DFT results

With HSE06 ΔSCF on r2SCAN+rVV10 geometries, we obtain for a surface Si atom (bonded to 3 Si, and to C of the adsorbate; 2.0 Å below the adsorbate-free surface's top heavy atom) beside reacted AlMe3 (split into C2H6AlBr (with Br from the slab, with no bond to the surface) and CH3 (on Si)) on Br-terminated Si(100)-(2×1) (one Br per dimer atom) (adsorption density 0.85 nm⁻²) (remark: its lab check passed, but had no case like this; other products may be lower) an EB(Si 2p3/2) (adsorbate-free surface E_vac = 0, calibrated to one experimental line) of 105.00 eV and a Si 2p3/2 binding energy shift relative to the substrate peak of 0.19 eV.
Calculations on a single interstitial Ir atom in a-ZrO2 (energetically preferred site of each cell, arithmetic mean over cells) with DD-PBE0 on r2SCAN geometries (remark: not checked against measurements; a learned potential made the glass) yield a charge-state transition level (+1/+3) referenced to the VBM of 3.03 eV and a charge-state transition level (-1/+1) referenced to the VBM of 3.75 eV.
With r2SCAN+rVV10, we obtain for the reaction La-O + NH3 → La-NH2 + H-O of one molecule with one La-O bond in non-crystalline La2Hf2O7 (one representative 2.55 Å La–O bond, attacked La bonded to 8 O, leaving O bonded to 1 Hf and 3 La at 90°, 102° and 103° to the bond, before the molecule arrives) (remark: a learned potential made the glass) a net charge on the attacked La by Bader partitioning of 2.15 e and an atoms-in-molecules (AIM) net charge of the leaving oxygen of -1.34 e.
With HSE06 ΔSCF on r2SCAN+rVV10 geometries, we obtain for an S atom (bonded to O and Al of the surface) of adsorbed atomic S on Al2O3(0001) (α phase, clean surface) (adsorption density 0.73 nm⁻²) (remark: its lab check passed, but had no case like this; less sure, as electrons probably drifted into a level that the hole pulls down) an EB(S 2p3/2) (adsorbate-free surface E_vac = 0, calibrated to one experimental line) of 167.87 eV.
Calculations on the surface reaction of adsorbed SiH4 with adsorbed Br, giving adsorbed SiH3 and HBr, on Si-terminated tetragonal WSi2(112) carrying 6.4 pre-adsorbed Br per nm² (in-plane cell area 1.24 nm²) with harmonic transition-state theory on r2SCAN+rVV10//rev-vdW-DF2 (remark: the same calculation in rev-vdW-DF2 missed its lab check on clean surfaces' barriers; the surface itself rearranges; the layer rearranges into a higher form than its reference, and a lower one may exist; the layer has a lower arrangement that the search missed; the barrier may be too high, as the path starts above the reactants' lowest state) yield a log₁₀(k1/s⁻¹), forward step, per site with θ = 1 for each adsorbed reactant, T = 200 °C of -13.7, a log₁₀(k1/s⁻¹), forward step, per site with θ = 1 for each adsorbed reactant, T = 300 °C of -9.3 and a log₁₀(k1/s⁻¹), forward step, per site with θ = 1 for each adsorbed reactant, T = 400 °C of -6.1.
Calculations on H-decorated P_C near the interface of SiO2 on 4H-SiC(11-20) (Δz = 2.1 Å into 4H-SiC from interface 1) with hybrid DFT (HSE06) (remark: one site in one model; shallow levels aren't counted; includes a wider rearrangement of the stack) yield a thermodynamically stable charge state with EF at the 4H-SiC valence band maximum of 2 e and a stable charge q for a Fermi energy at the 4H-SiC conduction-band edge of 0.00 e.
Calculations on an ordered monolayer of the carboxylic acid C12H24O3 (R-COOH → RCOO* + ½ H2, R = 11-hydroxyundecyl) on bare Ir(111) surface with r2SCAN+rVV10 on rev-vdW-DF2 geometries (remark: this kind of calculation missed its lab check) yield a grafting density giving the lowest per-molecule energy (of 3.93, 4.49 and 5.24) of 4.49 molecules/nm².
Calculations on an H atom (neighbours Zn at 1.78 Å (which has 3 O), In at 1.86 Å (4 O); nearest O at 2.70 and 2.70 Å) at an O vacancy holding one H (charge 0; as H on metal; the missing O was bonded to 1 In, 1 Ga and 1 Zn; nearest metals Ga at 2.1 Å, Zn at 2.2 Å, In at 2.2 Å, Zn at 3.3 Å and Zn at 3.5 Å) in amorphous In-Ga-Zn oxide (In:Ga:Zn = 1:3:6) with HSE06 on r2SCAN geometries (remark: a learned potential made the glass; it may ionize in a larger cell; this form is never the stable one in HSE06) yield a site-projected s spin magnetisation (PAW sphere) of 0.006 electrons.